Relaxed structures from a DFT study of N on O's site near the interface of amorphous HfO2 on amorphous InGaZn4O7

They can include metastable forms and reference structures, such as a clean host or a free molecule. Learned potentials proposed many of the starting structures, and made any amorphous part.

A periodic cell (Ga11Hf40In11NO156Zn44, net moment 1 μB), relaxed in r2SCAN:
263
Lattice="11 0 0 0 11 0 0 0 26.5684" pbc="T T T"
N 4.347 8.674 0.19
O 10.949 7.117 0.558
O 2.942 6.387 0.68
In 1.449 2.489 0.863
O 6.707 8.937 0.882
O 9.677 9.485 0.877
Zn 7.339 7.097 1.114
Zn 0.14 10.755 1.062
O 6.178 5.541 1.327
O 5.205 0.025 1.529
Zn 5.891 1.835 1.457
O 1.22 4.442 1.507
Zn 2.876 8.345 1.497
O 1.834 9.938 1.538
In 7.938 10.497 1.588
O 10.84 1.544 2.036
Zn 4.418 5.962 2.003
Zn 3.336 0.044 2.113
Zn 10.164 7.923 2.183
O 7.78 1.434 2.335
O 2.622 1.836 2.48
Zn 5.471 9.143 2.481
O 5.374 3.279 2.601
O 8.898 4.111 2.689
Zn 6.927 4.369 2.713
Ga 9.288 2.343 2.788
O 8.422 7.242 2.781
O 4.249 7.74 2.925
Zn 1.456 5.149 3.241
O 3.428 5.383 3.641
O 7.031 9.92 3.557
Zn 0.978 1.808 3.716
O 0.109 6.496 3.662
In 3.717 3.186 3.761
O 10.254 9.162 3.911
O 4 10.542 3.981
In 9.05 5.698 4.129
Zn 5.793 0.221 4.364
Zn 8.197 8.663 4.432
O 9.953 1.862 4.527
O 1.703 3.489 4.464
O 7.098 4.87 4.64
Ga 3.613 7.009 4.638
O 2.19 8.332 4.585
Zn 10.135 10.925 4.721
Ga 0.401 7.948 4.772
O 5.032 2.035 5.03
O 1.278 0.282 5.093
Ga 2.747 10.015 5.153
Zn 6.361 3.348 5.473
O 8.28 7.19 5.67
O 5.039 7.349 5.757
Zn 1.048 4.674 5.932
O 10.051 4.952 5.874
Zn 9.563 3.058 6.112
Zn 6.535 6.13 6.11
O 8.898 10.386 6.112
O 2.38 6.081 6.276
O 6.018 10.83 6.371
Ga 1.188 1.346 6.638
O 0.093 7.931 6.58
O 7.768 2.414 6.736
Zn 5.369 8.975 6.747
Zn 4.683 1.281 6.77
Ga 7.691 0.495 6.938
O 0.458 2.986 6.941
O 5.347 4.481 6.879
O 3.306 9.501 6.877
In 9.469 6.572 7.33
O 2.858 1.137 7.401
Zn 10.202 9.563 7.372
Zn 3.721 5.299 7.486
Zn 1.992 7.659 7.553
O 0.112 0.294 7.71
O 7.626 5.526 7.969
In 6.589 3.646 8.415
O 6.357 8.344 8.353
O 5.24 2.008 8.502
Ga 2.671 10.462 8.461
Zn 0.648 3.885 8.727
O 10.691 5.57 8.736
O 7.707 0.269 8.752
O 3.5 6.9 8.845
O 9.411 8.387 8.757
O 1.472 9.087 8.838
O 2.61 4.149 8.887
Zn 3.326 2.36 9.202
Ga 0.243 0.929 9.444
Zn 4.64 8.362 9.453
Zn 5.754 0.543 9.632
In 6.738 6.461 9.608
O 4.202 10.255 9.591
O 2.048 0.779 9.831
O 10.674 2.599 9.818
In 7.717 9.344 9.804
O 5.349 4.894 10.025
In 10.96 8.946 10.316
Zn 8.278 1.357 10.429
O 7.375 3.122 10.405
In 3.294 5.514 10.448
O 10.11 10.882 10.389
Ga 10.286 5.921 10.469
O 8.433 6.125 10.879
O 6.056 7.998 10.861
O 4.08 2.103 11.036
O 0.549 7.11 11.077
O 6.914 10.988 11.102
Zn 5.58 3.36 11.362
O 8.947 8.867 11.504
In 3.329 10.99 11.526
Zn 8.417 4.272 11.639
O 10.418 4.556 11.726
Zn 10.77 2.632 11.777
O 1.587 9.797 11.921
O 2.287 4.6 12.073
O 3.716 6.893 12.097
Zn 2.072 7.959 12.179
O 9.084 1.604 12.299
Zn 9.414 10.63 12.25
Zn 2.747 2.674 12.392
Zn 8.303 7.389 12.551
Ga 5.17 7.953 12.578
O 4.713 9.744 12.582
Zn 6.378 10.787 12.949
O 1.023 1.826 12.968
Zn 0.564 5.458 13.069
O 5.144 4.019 13.161
O 6.551 7.03 13.422
O 3.716 0.945 13.456
O 8.178 4.11 13.563
Zn 3.485 5.131 13.607
Zn 1.048 10.869 13.69
O 6.542 1.622 13.785
O 1.393 7.124 13.782
Ga 8.274 2.279 13.872
O 9.555 6.667 13.88
O 10.211 9.977 13.881
Zn 6.479 5.09 13.982
Zn 10.748 8.127 14.336
O 7.167 9.594 14.285
O 2.952 3.215 14.389
O 10.934 4.274 14.632
Zn 4.078 10.27 14.6
Hf 4.805 2.244 14.677
O 4.521 8.217 14.722
O 2.185 9.728 14.879
Hf 1.137 2.698 14.982
O 9.322 1.534 15.188
Hf 9.281 5.261 15.341
O 3.114 5.763 15.43
Hf 2.583 7.721 15.426
Hf 8.747 10.33 15.376
Hf 6.51 7.852 15.532
O 0.987 0.861 15.599
O 7.265 5.899 15.613
O 4.761 0.697 16.02
O 5.108 3.776 16.035
O 8.472 8.35 16.115
O 8.197 3.761 16.23
O 0.649 7.947 16.162
O 7.529 0.472 16.537
O 10.251 10.004 16.63
O 1.838 3.317 16.806
Hf 1.313 10.282 16.868
O 5.379 6.577 17.017
O 5.875 9.11 17.015
Hf 3.39 4.64 17.115
O 9.816 6.028 17.12
Hf 8.728 2.069 17.231
O 2.905 8.785 17.191
Hf 6.603 4.723 17.377
Hf 10.104 8.034 17.472
Hf 5.843 0.077 17.666
O 1.948 0.701 18.085
O 10.252 3.518 18.064
Hf 4.468 7.929 18.197
O 10.16 1.035 18.295
O 7.245 2.878 18.337
O 2.967 6.233 18.307
Hf 0.91 2.308 18.515
O 4.887 4.276 18.498
O 7.686 5.829 18.745
O 0.338 9.39 18.653
O 8.747 8.671 18.916
O 7.502 0.306 18.999
O 4.737 9.882 18.98
O 5.087 1.496 19.209
O 2.315 3.804 19.218
Hf 9.572 5.113 19.183
O 0.272 6.835 19.308
Hf 9.361 10.61 19.57
O 5.622 7.404 19.836
Hf 4.185 3.235 20.087
Hf 1.839 5.677 20.078
Hf 7.208 1.997 20.321
Hf 7.654 7.672 20.278
O 8.65 3.644 20.381
Hf 1.073 8.781 20.385
O 0.632 1.999 20.519
O 2.755 7.574 20.608
O 2.396 10.318 20.576
Hf 4.357 10.975 20.567
O 10.948 4.671 20.734
O 8.984 1.127 20.847
O 8.982 6.404 20.936
O 5.892 3.424 21.113
O 10.878 10.35 21.057
O 3.335 1.676 21.192
O 3.568 5.005 21.191
O 8.348 9.518 21.287
O 6.165 0.522 21.429
Hf 10.013 2.748 21.569
Hf 4.683 7.378 21.678
Hf 1.584 0.728 21.848
O 4.714 9.439 21.898
O 6.714 7.972 22.144
O 10.954 7.992 22.067
O 1.395 5.951 22.309
Hf 10.212 5.902 22.473
O 7.854 2.544 22.666
O 5.737 5.89 22.671
Hf 6.627 10.022 22.686
Hf 9.897 9.874 22.856
O 10.839 1.15 22.953
O 1.726 3.253 22.957
Hf 6.536 4.073 22.976
O 1.635 9.723 23.015
Hf 2.938 4.689 23.136
O 10.297 3.948 23.202
O 8.271 5.497 23.442
O 3.555 7.25 23.372
Hf 1.528 7.709 23.481
O 4.611 3.505 23.643
O 8.289 10.897 23.55
O 2.365 1.002 23.794
O 8.835 8.275 23.786
Hf 7.105 7.091 24.1
O 5.717 0.647 24.244
Hf 0.531 2.474 24.495
O 10.948 6.729 24.482
O 6.109 8.937 24.481
Hf 7.756 1.511 24.649
O 10.793 9.663 24.748
Hf 4.057 1.911 24.867
Zn 9.129 4.152 24.896
O 2.406 5.665 24.861
O 7.175 3.585 24.973
Hf 1.843 10.439 25.007
O 9.542 2.101 25.102
O 5.602 6.142 25.286
O 2.189 8.425 25.298
Hf 3.876 7.099 25.497
O 2.375 2.918 25.608
O 10.96 4.107 25.742
Hf 9.839 8.098 25.652
O 3.656 0.046 25.783
O 8.184 6.995 25.914
Hf 5.569 10.23 26.029
O 0.805 0.869 26.063
O 7.32 0.383 26.311
Zn 5.921 4.408 26.28
O 5.1 2.626 26.397
Hf 1.072 5.618 26.44

A periodic cell (Ga11Hf40In11NO156Zn44, charge +1), relaxed in r2SCAN:
263
Lattice="11 0 0 0 11 0 0 0 26.5684" pbc="T T T"
O 10.987 7.157 0.553
N 4.447 8.146 0.653
O 3.266 6.968 0.764
O 6.762 8.988 0.818
O 9.723 9.526 0.84
In 1.456 2.609 0.863
Zn 7.331 7.102 1.092
Zn 0.182 10.818 1.064
O 6.208 5.521 1.32
Zn 5.935 1.787 1.435
O 1.553 4.655 1.379
O 5.164 10.966 1.495
In 7.994 10.501 1.582
O 1.829 10.019 1.691
O 10.881 1.654 2.002
Zn 3.342 0.166 2.14
Zn 4.596 6.158 2.135
Zn 2.869 8.519 2.079
Zn 10.171 7.936 2.177
O 7.833 1.443 2.269
O 2.631 1.936 2.464
Zn 5.543 9.085 2.463
O 5.437 3.213 2.594
O 8.926 4.145 2.677
Zn 6.952 4.345 2.703
Ga 9.308 2.379 2.777
O 8.415 7.282 2.754
Zn 1.503 5.227 3.194
O 4.349 7.798 3.253
O 7.036 9.954 3.536
O 3.487 5.42 3.643
O 0.112 6.526 3.632
Zn 0.997 1.86 3.72
In 3.755 3.251 3.739
O 10.24 9.19 3.896
O 3.958 10.622 3.991
In 9.033 5.742 4.118
Zn 5.767 0.214 4.376
O 1.694 3.576 4.395
O 9.96 1.884 4.506
O 2.168 8.36 4.52
Zn 8.212 8.737 4.481
O 7.093 4.89 4.629
Zn 10.152 10.953 4.73
Ga 3.595 6.958 4.822
Ga 0.381 7.975 4.762
O 5.027 2.058 5.024
O 1.26 0.317 5.083
Ga 2.723 10.038 5.152
Zn 6.373 3.356 5.47
O 8.283 7.218 5.662
Zn 1.038 4.702 5.892
O 10.046 4.982 5.856
O 5.002 7.276 5.981
Zn 9.564 3.084 6.099
Zn 6.56 6.122 6.143
O 8.885 10.376 6.087
O 2.394 6.11 6.259
O 6.007 10.833 6.37
Ga 1.181 1.365 6.64
O 0.102 7.947 6.57
O 7.777 2.417 6.719
Zn 4.679 1.317 6.762
Zn 5.37 8.986 6.783
Ga 7.69 0.501 6.928
O 0.472 3.019 6.909
O 5.343 4.453 6.882
O 3.274 9.491 6.863
In 9.47 6.592 7.33
O 2.852 1.136 7.387
Zn 10.208 9.58 7.378
Zn 3.76 5.346 7.51
Zn 1.984 7.69 7.575
O 0.07 0.335 7.692
O 7.622 5.54 7.96
In 6.584 3.649 8.418
O 6.371 8.366 8.383
O 5.235 2.008 8.502
Ga 2.67 10.477 8.455
O 7.71 0.281 8.741
Zn 0.655 3.9 8.71
O 10.696 5.585 8.725
O 9.417 8.399 8.75
O 1.44 9.129 8.824
O 2.615 4.168 8.876
O 3.473 6.924 8.859
Zn 3.325 2.377 9.201
Ga 0.237 0.942 9.436
Zn 4.644 8.364 9.474
Zn 5.752 0.54 9.621
In 6.74 6.471 9.613
O 4.195 10.257 9.583
O 2.043 0.794 9.82
O 10.683 2.619 9.805
In 7.727 9.358 9.804
O 5.34 4.908 10.016
In 10.957 8.958 10.325
Zn 8.272 1.37 10.417
O 7.37 3.136 10.401
O 10.103 10.894 10.38
In 3.281 5.52 10.454
Ga 10.292 5.928 10.461
O 8.439 6.136 10.873
O 6.047 7.995 10.878
O 4.074 2.113 11.033
O 0.558 7.118 11.064
O 6.913 10.993 11.091
Zn 5.572 3.371 11.356
In 3.324 0 11.517
O 8.95 8.877 11.504
Zn 8.419 4.284 11.635
O 10.417 4.567 11.722
Zn 10.775 2.644 11.765
O 1.582 9.804 11.917
O 2.279 4.6 12.077
O 3.707 6.89 12.107
Zn 2.07 7.965 12.175
Zn 9.415 10.648 12.241
O 9.083 1.619 12.281
Zn 2.744 2.678 12.394
Zn 8.295 7.396 12.545
Ga 5.16 7.955 12.587
O 4.7 9.75 12.58
Zn 6.371 10.786 12.934
O 1.016 1.837 12.97
Zn 0.565 5.456 13.067
O 5.141 4.021 13.16
O 3.704 0.956 13.449
O 6.546 7.03 13.423
O 8.179 4.119 13.56
Zn 3.485 5.139 13.604
Zn 1.046 10.881 13.684
O 6.539 1.621 13.772
Ga 8.267 2.286 13.849
O 1.382 7.129 13.776
O 9.544 6.676 13.879
O 10.208 9.989 13.872
Zn 6.479 5.091 13.978
Zn 10.741 8.138 14.312
O 7.151 9.593 14.276
O 2.952 3.224 14.397
O 10.933 4.282 14.637
Zn 4.074 10.274 14.59
Hf 4.804 2.244 14.666
O 4.511 8.212 14.712
O 2.182 9.74 14.88
Hf 1.138 2.706 14.982
O 9.307 1.534 15.168
Hf 9.282 5.271 15.339
O 3.107 5.768 15.433
Hf 2.572 7.724 15.414
Hf 8.731 10.342 15.352
Hf 6.499 7.845 15.521
O 0.971 0.87 15.601
O 7.262 5.899 15.615
O 4.76 0.693 16.008
O 5.108 3.769 16.033
O 0.633 7.973 16.149
O 8.459 8.357 16.102
O 8.205 3.769 16.233
O 7.53 0.472 16.538
O 10.224 10.026 16.623
O 1.837 3.318 16.817
Hf 1.295 10.281 16.853
O 5.372 6.56 17.019
O 5.862 9.102 17
Hf 3.398 4.629 17.102
O 9.822 6.038 17.128
Hf 8.738 2.071 17.203
O 2.891 8.762 17.191
Hf 6.601 4.712 17.373
Hf 10.066 8.05 17.436
Hf 5.839 0.065 17.648
O 1.933 0.693 18.081
O 10.254 3.523 18.07
Hf 4.459 7.917 18.188
O 10.145 1.043 18.306
O 7.242 2.838 18.32
O 2.973 6.205 18.32
Hf 0.909 2.306 18.516
O 4.886 4.252 18.505
O 0.301 9.387 18.639
O 7.688 5.781 18.743
O 8.738 8.641 18.923
O 7.484 0.256 19.007
O 4.72 9.872 18.955
O 5.086 1.48 19.213
O 2.31 3.779 19.248
Hf 9.563 5.105 19.184
O 0.301 6.837 19.37
Hf 9.356 10.593 19.548
O 5.661 7.439 19.83
Hf 4.184 3.22 20.097
Hf 1.869 5.66 20.085
Hf 7.203 1.972 20.283
Hf 7.669 7.699 20.332
O 8.639 3.615 20.38
Hf 1.05 8.736 20.351
O 0.617 1.988 20.53
O 2.376 10.292 20.508
Hf 4.327 10.954 20.532
O 2.769 7.569 20.58
O 10.939 4.658 20.761
O 8.967 1.092 20.855
O 8.976 6.389 20.957
O 10.87 10.322 21.048
O 5.896 3.365 21.131
O 3.311 1.646 21.185
O 3.593 5.008 21.195
O 8.355 9.491 21.288
O 6.156 0.487 21.422
Hf 9.991 2.715 21.573
Hf 4.694 7.372 21.64
Hf 1.57 0.67 21.807
O 4.662 9.442 21.902
O 10.93 7.986 22.088
O 6.678 8.023 22.231
O 1.407 5.961 22.344
Hf 10.263 5.86 22.442
O 5.782 5.859 22.566
O 7.872 2.513 22.697
Hf 6.503 10.081 22.743
Hf 9.843 9.847 22.82
O 10.852 1.143 22.952
Hf 6.552 4.05 22.981
O 1.693 9.733 22.959
O 1.801 3.372 23.075
O 10.316 3.91 23.219
Hf 3.051 4.783 23.186
O 3.529 7.161 23.284
O 8.292 5.465 23.459
Hf 1.539 7.755 23.46
O 8.251 10.853 23.572
O 4.648 3.468 23.65
O 2.349 1.018 23.772
O 8.793 8.284 23.832
Hf 7.126 7.028 24.087
O 5.719 0.485 24.239
Hf 0.576 2.46 24.468
O 0.006 6.714 24.517
Hf 7.802 1.513 24.651
O 5.723 8.697 24.656
O 10.848 9.595 24.682
Hf 4.029 1.9 24.861
Zn 9.138 4.13 24.901
O 7.197 3.542 24.99
O 2.634 5.684 25.038
Hf 1.849 10.439 24.967
O 9.574 2.078 25.124
O 5.632 5.984 25.172
O 2.314 8.461 25.223
Hf 4.087 7.259 25.394
O 2.405 2.88 25.62
Hf 9.84 8.111 25.669
O 10.976 4.115 25.78
O 3.665 10.992 25.78
O 8.198 6.974 25.915
O 0.839 0.86 26.056
Hf 5.568 10.232 26.078
O 7.263 0.391 26.302
Zn 5.905 4.36 26.291
Hf 1.054 5.678 26.299
O 5.123 2.549 26.372

A periodic cell (Ga11Hf40In11NO156Zn44, charge +1), relaxed in r2SCAN:
263
Lattice="11 0 0 0 11 0 0 0 26.5684" pbc="T T T"
N 4.682 8.588 0.252
O 2.957 6.466 0.649
O 10.953 7.172 0.585
O 6.083 8.618 0.85
In 1.415 2.547 0.858
O 9.541 9.516 0.947
Zn 0.042 10.792 1.018
Zn 7.28 6.995 1.125
O 1.864 9.983 1.207
O 6.103 5.475 1.329
Zn 2.944 8.396 1.41
O 5.317 0.01 1.485
Zn 5.82 1.883 1.484
O 1.249 4.504 1.484
In 7.793 10.546 1.611
Zn 3.364 0.085 1.919
O 10.803 1.566 2.029
Zn 4.362 5.956 2.02
Zn 10.1 7.937 2.199
O 7.73 1.494 2.319
O 2.609 1.82 2.442
O 5.339 3.264 2.682
O 8.868 4.139 2.693
Zn 6.892 4.352 2.734
Ga 9.258 2.37 2.793
O 8.339 7.274 2.752
Zn 5.345 9.158 2.76
O 4.135 7.719 2.939
Zn 1.392 5.175 3.236
O 7.006 9.927 3.524
Zn 0.951 1.799 3.685
O 3.37 5.372 3.652
O 0.051 6.524 3.659
In 3.646 3.191 3.777
O 10.235 9.184 3.914
O 4.011 10.507 3.859
In 8.988 5.736 4.131
Zn 5.763 0.314 4.351
O 1.63 3.492 4.429
O 9.914 1.867 4.525
Zn 8.211 8.755 4.527
O 7.057 4.878 4.649
O 2.153 8.362 4.61
Ga 3.534 6.986 4.677
Zn 10.139 10.948 4.728
Ga 0.37 7.963 4.779
O 1.297 0.312 5.068
O 4.953 2.038 5.057
Ga 2.764 10.043 5.105
Zn 6.301 3.356 5.478
O 8.241 7.211 5.666
O 5.009 7.372 5.721
Zn 1 4.681 5.915
O 10.008 4.968 5.861
Zn 9.526 3.076 6.106
Zn 6.488 6.143 6.113
O 8.863 10.353 6.075
O 2.353 6.083 6.262
O 6.022 10.837 6.312
Ga 1.171 1.37 6.623
O 0.055 7.918 6.581
O 7.737 2.413 6.714
Zn 5.352 8.982 6.744
Zn 4.661 1.244 6.794
O 3.363 9.615 6.827
Ga 7.681 0.497 6.922
O 0.43 3.006 6.925
O 5.316 4.493 6.881
In 9.431 6.574 7.332
O 2.825 1.187 7.413
Zn 10.195 9.568 7.378
Zn 3.687 5.289 7.501
Zn 1.905 7.6 7.596
O 0.056 0.326 7.668
O 7.601 5.527 7.962
O 6.339 8.341 8.337
In 6.566 3.646 8.413
Ga 2.671 10.475 8.439
O 5.23 2.001 8.5
O 7.695 0.263 8.731
Zn 0.628 3.887 8.722
O 10.695 5.588 8.719
O 9.396 8.39 8.749
O 3.458 6.905 8.839
O 1.441 9.114 8.774
O 2.591 4.156 8.889
Zn 3.305 2.363 9.201
Ga 0.228 0.93 9.417
Zn 4.629 8.354 9.442
Zn 5.745 0.546 9.641
In 6.735 6.456 9.615
O 4.191 10.251 9.579
O 2.027 0.767 9.82
O 10.665 2.598 9.81
In 7.709 9.344 9.797
O 5.336 4.894 10.017
In 10.962 8.954 10.311
Zn 8.28 1.358 10.416
O 7.37 3.123 10.396
O 10.097 10.88 10.364
In 3.283 5.514 10.455
Ga 10.294 5.924 10.461
O 6.052 8.002 10.848
O 8.44 6.119 10.87
O 4.075 2.096 11.024
O 0.571 7.114 11.04
O 6.919 10.988 11.092
Zn 5.577 3.356 11.357
O 8.952 8.865 11.494
In 3.325 10.986 11.519
Zn 8.429 4.264 11.63
O 10.432 4.556 11.713
Zn 10.784 2.627 11.771
O 1.582 9.79 11.903
O 2.296 4.591 12.083
O 3.722 6.894 12.088
Zn 2.077 7.956 12.17
Zn 9.418 10.629 12.239
O 9.095 1.602 12.287
Zn 2.76 2.665 12.401
Zn 8.316 7.386 12.545
Ga 5.176 7.953 12.575
O 4.717 9.745 12.572
Zn 6.385 10.784 12.942
O 1.031 1.823 12.974
Zn 0.575 5.444 13.068
O 5.156 4.013 13.159
O 3.733 0.949 13.448
O 6.561 7.027 13.41
O 8.197 4.105 13.558
Zn 3.499 5.123 13.612
Zn 1.05 10.872 13.691
O 6.558 1.617 13.781
O 1.401 7.117 13.77
Ga 8.29 2.273 13.864
O 9.57 6.662 13.868
O 10.221 9.977 13.87
Zn 6.498 5.085 13.971
Zn 10.758 8.126 14.323
O 7.179 9.59 14.277
O 2.972 3.212 14.4
O 10.952 4.271 14.633
Zn 4.089 10.27 14.592
Hf 4.825 2.239 14.676
O 4.535 8.214 14.711
O 2.196 9.73 14.868
Hf 1.157 2.697 14.991
O 9.339 1.53 15.182
Hf 9.299 5.259 15.335
O 3.131 5.761 15.435
Hf 2.594 7.718 15.407
Hf 8.759 10.328 15.368
Hf 6.527 7.846 15.519
O 1.003 0.863 15.613
O 7.283 5.894 15.604
O 4.777 0.69 16.017
O 5.139 3.772 16.039
O 0.663 7.946 16.149
O 8.489 8.344 16.103
O 8.226 3.761 16.237
O 7.546 0.472 16.532
O 10.265 10.001 16.623
O 1.865 3.309 16.817
Hf 1.329 10.274 16.864
O 5.403 6.567 17.012
O 5.893 9.104 17.007
Hf 3.418 4.633 17.114
O 9.835 6.021 17.12
Hf 8.756 2.06 17.225
O 2.918 8.77 17.178
Hf 6.626 4.72 17.371
Hf 10.116 8.03 17.455
Hf 5.861 0.071 17.66
O 1.976 0.675 18.102
O 10.284 3.509 18.077
Hf 4.488 7.928 18.178
O 10.187 1.027 18.295
O 7.277 2.877 18.338
O 2.992 6.221 18.315
Hf 0.943 2.289 18.52
O 4.918 4.27 18.504
O 0.353 9.38 18.651
O 7.718 5.84 18.761
O 8.768 8.661 18.905
O 7.527 0.294 18.994
O 4.741 9.88 18.97
O 5.112 1.489 19.212
O 2.347 3.787 19.231
Hf 9.612 5.1 19.184
O 0.302 6.821 19.318
Hf 9.387 10.598 19.572
O 5.643 7.393 19.812
Hf 4.215 3.22 20.089
Hf 1.875 5.669 20.07
Hf 7.685 7.616 20.23
Hf 7.237 1.991 20.304
O 8.671 3.644 20.395
Hf 1.092 8.765 20.379
O 0.665 1.983 20.529
O 2.775 7.561 20.621
Hf 4.385 10.96 20.572
O 10.982 4.661 20.743
O 2.427 10.287 20.651
O 9.01 1.127 20.838
O 9.022 6.385 20.949
O 5.918 3.396 21.131
O 10.908 10.341 21.062
O 3.369 1.66 21.21
O 3.602 5.003 21.198
O 8.404 9.501 21.282
O 6.204 0.507 21.419
Hf 10.044 2.74 21.565
Hf 4.723 7.352 21.654
Hf 1.613 0.729 21.879
O 4.777 9.41 21.873
O 6.773 7.935 22.108
O 0.006 7.972 22.08
O 1.422 5.943 22.334
Hf 10.254 5.899 22.472
O 5.8 5.876 22.644
Hf 6.726 9.977 22.6
O 7.893 2.525 22.694
Hf 9.994 9.859 22.886
O 10.858 1.154 22.967
O 1.77 3.22 22.953
Hf 6.559 4.058 22.987
Hf 2.955 4.684 23.132
O 1.521 9.739 23.104
O 10.336 3.94 23.206
O 3.614 7.24 23.363
O 8.324 5.49 23.496
Hf 1.594 7.704 23.501
O 8.339 10.873 23.53
O 4.636 3.527 23.657
O 2.384 0.969 23.844
O 8.908 8.247 23.781
Hf 7.147 7.094 24.07
O 5.717 0.71 24.272
O 6.147 8.956 24.422
Hf 0.537 2.494 24.497
O 0.025 6.771 24.544
Hf 7.795 1.487 24.609
Hf 4.036 1.952 24.867
Zn 9.139 4.14 24.902
O 2.459 5.686 24.861
O 10.776 9.72 24.882
O 7.18 3.548 24.982
O 9.549 2.114 25.128
Hf 1.835 10.453 25.118
O 5.659 6.111 25.242
O 2.352 8.463 25.297
Hf 3.963 7.095 25.484
O 2.371 2.961 25.601
O 10.971 4.144 25.747
Hf 9.837 8.126 25.685
O 3.668 0.107 25.856
Hf 5.557 10.291 25.912
O 8.127 7.12 25.959
O 0.784 0.942 26.083
O 7.376 0.215 26.25
Zn 5.921 4.384 26.256
O 5.065 2.638 26.429
Hf 1.081 5.679 26.41
